[HSE06 on r²SCAN+rVV10 geometries] wurtzite GaN doped with 16.7% Lu on the cation sites, (0001) film, +3% biaxial strain, Ga40Lu8N48 SQS cell, homogeneous polarization switching via the h-BN-like structure (remark: not checked against measurements): barrier height for polarization switching = 332.5 meV per formula unit
[HSE06 on r²SCAN+rVV10 geometries] HfO2 (polar orthorhombic, Pca2_1) co-doped with Al on 12.5% and Ti on 6.25% of cation sites, with charge-compensating vacancies on 3.12% of the O sublattice, no applied stress, one quasirandom Hf26Al4Ti2O62 supercell, lowest-energy route found for polarity inversion of 32 f.u., path unconstrained (remark: not checked against measurements; the polar phase is strongly distorted; the path passes a structure below both polar states): barrier height for polarization switching = 12.2 meV per formula unit
[r²SCAN] Pb-doped polar orthorhombic HfO2 (Pca2₁) with Pb on 6.25% of cation sites and charge-compensating vacancies on 3.12% of O sites, unstressed, a single quasi-random Hf30Pb2O62 supercell, uniform P reversal in which polar and spacer layers trade places (remark: not checked against measurements): barrier height for polarization switching = 78.9 meV per formula unit, energy difference between the reversed and initial states at fixed dopant positions = 54.6 meV per formula unit, Psp (half the switching charge along c) = 44.7 μC cm⁻²
[PBEsol] Lu-doped polar orthorhombic HfO2 (Pca2₁) with Lu on 18.8% of cation sites and charge-compensating vacancies on 4.69% of O sites, unstressed, a single quasi-random Hf26Lu6O61 supercell, uniform P reversal in which polar and spacer layers trade places (remark: not checked against measurements; the polar phase is strongly distorted; a more distorted form of the stress-free polar phase is lower): barrier height for polarization switching = 65.4 meV per formula unit, energy difference between the reversed and initial states at fixed dopant positions = 64.6 meV per formula unit, Psp (half the switching charge along c) = 34.3 μC cm⁻²
[PBEsol] polar orthorhombic (Pca21) HfO2 with Gd on 6.25% of the cation sites, Ce on 3.12% of the cation sites and compensating vacancies on 1.56% of the O sites, stress-free, one quasi-random Hf29Gd2CeO63 cell, uniform polarization reversal with the polar and spacer layers swapping roles (remark: not checked against measurements; another path to the same state is lower): barrier height for polarization switching = 86.6 meV per formula unit
[r²SCAN+rVV10] wurtzite Al0.67Sc0.33N with B on 8.33% of the cation sites, (0001) film at -1% biaxial strain, one quasi-random Al28Sc16B4N48 cell, uniform polarization reversal through the layered hexagonal structure (remark: not checked against measurements): barrier height for polarization switching = 247.1 meV per formula unit, energy difference between the reversed and initial states at fixed dopant positions = 20.5 meV per formula unit
[LDA] wurtzite AlN with Ca on 25% of the cation sites and Ta on 12.5% of the cation sites, stress-free, one quasi-random Al30Ca12Ta6N48 cell, uniform polarization reversal through the layered hexagonal structure (remark: not checked against measurements): barrier height for polarization switching = 111.9 meV per formula unit, energy difference between the reversed and initial states at fixed dopant positions = 20.9 meV per formula unit, Psp (half the switching charge along c) = 113.9 μC cm⁻²
[PBEsol] HfO2 (polar orthorhombic, Pca2_1) co-doped with Gd on 6.25% and Sc on 6.25% of cation sites, with charge-compensating vacancies on 3.12% of the O sublattice, σ = 0, Hf28Gd2Sc2O62 SQS (one configuration), homogeneous P reversal through Pbcm, O anions traversing the metal planes (remark: not checked against measurements): barrier height for polarization switching = 160.5 meV per formula unit, energy difference between the reversed and initial states at fixed dopant positions = -1.3 meV per formula unit, Psp (half the switching charge along c) = 69.2 μC cm⁻²
[HSE06 on r²SCAN+rVV10 geometries] Ge-doped polar orthorhombic (Pca2_1) Hf0.5Zr0.5O2 with Ge on 3.12% of the cation sites and uncompensated vacancies on 1.56% of the O sites, unstressed, a single quasi-random Zr16Hf15GeO63 supercell, uniform P reversal in which polar and spacer layers trade places (remark: not checked against measurements; may be too low, as this method's own top may lie elsewhere; another path to the same state is lower): barrier height for polarization switching = 52.4 meV per formula unit
[r²SCAN+rVV10] polar orthorhombic (Pca21) Hf0.5Zr0.5O2 with Y on 6.25% of the cation sites, Ce on 3.12% of the cation sites and compensating vacancies on 1.56% of the O sites, stress-free, one quasi-random Zr15Hf14Y2CeO63 cell, uniform polarization reversal with oxygen crossing the cation planes, through Pbcm (remark: not checked against measurements): barrier height for polarization switching = 144.1 meV per formula unit, energy difference between the reversed and initial states at fixed dopant positions = 16.0 meV per formula unit, Psp (half the switching charge along c) = 67.8 μC cm⁻²
[LDA] zirconium-doped HfO2 in the polar Pca2_1 phase, Zr on 75% of cation sites, no applied stress, one quasirandom Zr24Hf8O64 supercell, single-domain homogeneous reversal by way of the T phase (P4_2/nmc) (remark: not checked against measurements): barrier height for polarization switching = 47.3 meV per formula unit, energy difference between the reversed and initial states at fixed dopant positions = 0.0 meV per formula unit, Psp (half the switching charge along c) = 56.6 μC cm⁻²
[r²SCAN+rVV10] HfO2 (polar orthorhombic, Pca2_1) co-doped with La on 6.25% and Gd on 6.25% of cation sites, with charge-compensating vacancies on 3.12% of the O sublattice, no applied stress, one quasirandom Hf28La2Gd2O62 supercell, lowest-energy route found for polarity inversion of 32 f.u., path unconstrained (remark: not checked against measurements): barrier height for polarization switching = 14.4 meV per formula unit
[r²SCAN] wurtzite Al0.67Sc0.33N doped with 16.7% Ga on the cation sites, (0001) film, +1% biaxial strain, Al24Sc16Ga8N48 SQS cell, homogeneous polarization switching via the h-BN-like structure (remark: not checked against measurements): barrier height for polarization switching = 217.1 meV per formula unit, energy difference between the reversed and initial states at fixed dopant positions = 2.2 meV per formula unit
[r²SCAN+rVV10] titanium-doped ZrO2 in the polar Pca2_1 phase, Ti on 6.25% of cation sites, film orientation (001), biaxial strain -1%, one Zr30Ti2O64 SQS, switching path: uniform, via tetragonal (remark: not checked against measurements): barrier height for polarization switching = 43.3 meV per formula unit, energy difference between the reversed and initial states at fixed dopant positions = 2.6 meV per formula unit, Psp (half the switching charge along c) = 57.3 μC cm⁻²
[HSE06 on r²SCAN+rVV10 geometries] polar orthorhombic ZrO2 (space group Pca2_1) with 6.25% of the cations replaced by Y and 6.25% by Ta, (001) layer under equibiaxial strain of -2%, one Zr28Y2Ta2O64 special quasi-random cell, domain-wall-free switching through Pbcm with oxygen displaced across the cation layers (remark: not checked against measurements): barrier height for polarization switching = 144.0 meV per formula unit
[LDA] polar orthorhombic (Pca21) Hf0.5Zr0.5O2 with Sc on 6.25% of the cation sites and compensating vacancies on 1.56% of the O sites, (111) film at +1% biaxial strain, one quasi-random Hf15Zr15Sc2O63 cell, uniform polarization reversal with oxygen crossing the cation planes, through Pbcm (remark: not checked against measurements): barrier height for polarization switching = 157.0 meV per formula unit, energy difference between the reversed and initial states at fixed dopant positions = -1.1 meV per formula unit, Psp (half the switching charge along c) = 67.6 μC cm⁻²